DFT results

Crystal & Space group & System & Method & Remark & Equilibrium Ea for Nb-vacancy-assisted diffusion from the ground-state site, Nb-rich [eV] & Activation energy for Nb-vacancy-mediated diffusion at equilibrium under N-rich conditions, referenced to the most stable site [eV] \\
\hline
NbN & P-6m2 & dissolved Cd, rich limits set by the pure elements or spontaneous vacancies, ignoring other compounds & PBEsol on r2SCAN geometries & the same calculation in r2SCAN missed its lab check; a structure wasn't relaxed in its final electronic state & 6.19 & 3.53 \\